Computed values

At the r2SCAN level, an O atom (bonded to 1 In and 2 Ga; to 1 In, 2 Ga and 1 Zn without the defect; 3.80 Å from the defect) at an O vacancy (charge +2; the missing O was bonded to 2 In and 2 Zn; nearest metals Zn at 1.6 Å, Zn at 1.9 Å, In at 2.5 Å, In at 2.6 Å and Ga at 3.0 Å) in InGaZnO$_4$ quenched into the amorphous state at 270 K ps⁻¹ (remark: not checked against measurements; a learned potential made the glass; includes a lasting rearrangement of the glass; without the cell's charged background, about 0.2 eV higher per unit of positive charge; with the core hole its sign may differ) shows an O 1s binding energy shift in the initial-state approximation, relative to the O mean in the pristine film of -0.06 eV and an initial-state O 1s core-level binding energy shift relative to the same atom in the defect-free structure of -0.20 eV.

At the r2SCAN level, an O atom (bonded to 1 In, 2 Ga and 1 Zn; 3.89 Å from the defect) at interstitial H (charge -1; as a hydroxyl; nearest metals Zn at 2.5 Å, In at 2.7 Å, In at 2.8 Å, Ga at 2.9 Å and Zn at 2.9 Å) in non-crystalline In–Ga–Zn oxide with [In]:[Ga]:[Zn] = 2:2:1 (remark: not checked against measurements; a learned potential made the glass; it may ionize in a larger cell; metals trap two of the electrons, and in HSE06 such forms are almost never as stable as charge +1; includes a lasting rearrangement of the glass; without the cell's charged background, about 0.2 eV higher per unit of positive charge; with the core hole its sign may differ) shows an O 1s binding energy shift in the initial-state approximation, relative to the O mean in the pristine film of 0.43 eV and an initial-state O 1s core-level binding energy shift relative to the same atom in the defect-free structure of 0.20 eV.

According to r2SCAN, an O atom (bonded to 4 Zn; 2.72 Å from the defect) at interstitial H (charge -1; as H on metal; nearest metals Zn at 1.7 Å, Zn at 1.7 Å, Zn at 2.6 Å, Zn at 2.6 Å and Zn at 2.7 Å) in a-InZnO (In:Zn = 1:3) (remark: not checked against measurements; a learned potential made the glass; usually not the lowest form at this charge; without the cell's charged background, about 0.2 eV higher per unit of positive charge; with the core hole its sign may differ) has an O 1s binding energy shift in the initial-state approximation, relative to the O mean in the pristine film of 0.12 eV and an initial-state O 1s core-level binding energy shift relative to the same atom in the defect-free structure of -0.02 eV.

According to r2SCAN, an O atom (bonded to 2 In and 1 Ga; 3.07 Å from the defect) at interstitial H (charge -1; as a hydroxyl; nearest metals In at 2.6 Å, In at 2.7 Å, In at 3.0 Å, In at 3.0 Å and In at 3.1 Å) in non-crystalline In–Ga–Zn oxide with [In]:[Ga]:[Zn] = 3:1:2 (remark: not checked against measurements; a learned potential made the glass; the structure isn't a minimum in HSE06; it may ionize in a larger cell; metals trap two of the electrons, and in HSE06 such forms are almost never as stable as charge +1; includes a lasting rearrangement of the glass; without the cell's charged background, about 0.2 eV higher per unit of positive charge; with the core hole its sign may differ) has an O 1s binding energy shift in the initial-state approximation, relative to the O mean in the pristine film of 0.18 eV and an initial-state O 1s core-level binding energy shift relative to the same atom in the defect-free structure of -0.01 eV.

According to r2SCAN, an O atom (bonded to 3 In; 2.77 Å from the defect) at an O vacancy (charge 0; the missing O was bonded to 2 In and 2 Ga; nearest metals Ga at 1.5 Å, Ga at 1.9 Å, In at 2.4 Å, In at 2.5 Å and Zn at 3.5 Å) in non-crystalline In–Ga–Zn oxide with [In]:[Ga]:[Zn] = 4:2:3 (remark: not checked against measurements; a learned potential made the glass; it may ionize in a larger cell; with the core hole its sign may differ) has an O 1s binding energy shift in the initial-state approximation, relative to the O mean in the pristine film of 0.02 eV and an initial-state O 1s core-level binding energy shift relative to the same atom in the defect-free structure of 0.10 eV.

According to r2SCAN, an O atom (bonded to 2 In and 1 Ga; 2.72 Å from the defect) at an O vacancy holding one H (charge -1; as H on metal; the missing O was bonded to 1 In and 2 Ga; nearest metals Ga at 1.9 Å, In at 2.0 Å, Ga at 2.7 Å, Zn at 3.1 Å and Zn at 3.3 Å) in non-crystalline In–Ga–Zn oxide with [In]:[Ga]:[Zn] = 2:1:1 (remark: not checked against measurements; a learned potential made the glass; it may ionize in a larger cell; metals trap two of the electrons, and in HSE06 such forms are almost never as stable as charge +1; without the cell's charged background, about 0.2 eV higher per unit of positive charge; with the core hole its sign may differ) has an O 1s binding energy shift in the initial-state approximation, relative to the O mean in the pristine film of 0.01 eV and an initial-state O 1s core-level binding energy shift relative to the same atom in the defect-free structure of 0.25 eV.

According to r2SCAN, an O atom (bonded to 1 In, 1 Ga and 1 Zn; 2.81 Å from the defect) at an O vacancy holding one H (charge +1; as H on metal; the missing O was bonded to 3 Ga; nearest metals Ga at 1.9 Å, Ga at 2.3 Å, Ga at 2.3 Å, Zn at 2.5 Å and Ga at 3.4 Å) in amorphous In-Ga-Zn oxide (In:Ga:Zn = 1:2:1) (remark: not checked against measurements; a learned potential made the glass; without the cell's charged background, about 0.2 eV higher per unit of positive charge; with the core hole its sign may differ) has an O 1s binding energy shift in the initial-state approximation, relative to the O mean in the pristine film of -0.75 eV and an initial-state O 1s core-level binding energy shift relative to the same atom in the defect-free structure of -0.04 eV.

According to r2SCAN, an O atom (bonded to 3 Ga; 2.60 Å from the defect) at an O vacancy (charge +2; the missing O was bonded to 3 Ga; nearest metals Ga at 2.0 Å, Ga at 2.1 Å, Ga at 2.7 Å, Ga at 3.0 Å and Ga at 3.0 Å) in amorphous-phase Ga$_2$O$_3$ (remark: not checked against measurements; a learned potential made the glass; without the cell's charged background, about 0.2 eV higher per unit of positive charge; with the core hole its sign may differ) has an O 1s binding energy shift in the initial-state approximation, relative to the O mean in the pristine film of -0.14 eV and an initial-state O 1s core-level binding energy shift relative to the same atom in the defect-free structure of 0.45 eV.

According to r2SCAN, an O atom (bonded to 3 Zn; 3.05 Å from the defect) at an O vacancy (charge +2; the missing O was bonded to 4 Zn; nearest metals Zn at 2.2 Å, Zn at 2.3 Å, Zn at 2.5 Å, Zn at 2.6 Å and Zn at 2.7 Å) in non-crystalline In–Ga–Zn oxide with [In]:[Ga]:[Zn] = 1:3:6 (remark: not checked against measurements; a learned potential made the glass; without the cell's charged background, about 0.2 eV higher per unit of positive charge; with the core hole its sign may differ) has an O 1s binding energy shift in the initial-state approximation, relative to the O mean in the pristine film of 0.34 eV and an initial-state O 1s core-level binding energy shift relative to the same atom in the defect-free structure of 0.63 eV.

At the r2SCAN level, an O atom (bonded to 2 In and 1 Ga; 3.00 Å from the defect) at interstitial H (charge -1; as a hydroxyl; nearest metals In at 2.4 Å, In at 2.7 Å, In at 2.7 Å, In at 2.8 Å and In at 3.0 Å) in amorphous In-Ga oxide (In:Ga = 1:2) (remark: not checked against measurements; a learned potential made the glass; it may ionize in a larger cell; metals trap two of the electrons, and in HSE06 such forms are almost never as stable as charge +1; includes a lasting rearrangement of the glass; without the cell's charged background, about 0.2 eV higher per unit of positive charge; with the core hole its sign may differ) shows an O 1s binding energy shift in the initial-state approximation, relative to the O mean in the pristine film of 0.04 eV and an initial-state O 1s core-level binding energy shift relative to the same atom in the defect-free structure of -0.04 eV.

According to r2SCAN, an O atom (bonded to 4 Zn; 3.48 Å from the defect) at interstitial H (charge +1; as a hydroxyl; nearest metals Zn at 2.4 Å, Zn at 2.4 Å, Zn at 2.4 Å, Zn at 2.5 Å and Zn at 2.5 Å) in a-InZnO (In:Zn = 1:5) (remark: not checked against measurements; a learned potential made the glass; without the cell's charged background, about 0.2 eV higher per unit of positive charge; with the core hole its sign may differ) has an O 1s binding energy shift in the initial-state approximation, relative to the O mean in the pristine film of 0.05 eV and an initial-state O 1s core-level binding energy shift relative to the same atom in the defect-free structure of -0.02 eV.

According to r2SCAN, an O atom (bonded to 2 In and 2 Zn; 3.85 Å from the defect) at an O vacancy holding one H (charge -1; as H on metal; the missing O was bonded to 3 In and 1 Zn; nearest metals Zn at 1.8 Å, In at 1.8 Å, In at 2.2 Å, Zn at 2.9 Å and In at 3.2 Å) in a-InZnO (In:Zn = 2:1) (remark: not checked against measurements; a learned potential made the glass; it may ionize in a larger cell; metals trap two of the electrons, and in HSE06 such forms are almost never as stable as charge +1; without the cell's charged background, about 0.2 eV higher per unit of positive charge; with the core hole its sign may differ) has an O 1s binding energy shift in the initial-state approximation, relative to the O mean in the pristine film of 0.11 eV and an initial-state O 1s core-level binding energy shift relative to the same atom in the defect-free structure of 0.03 eV.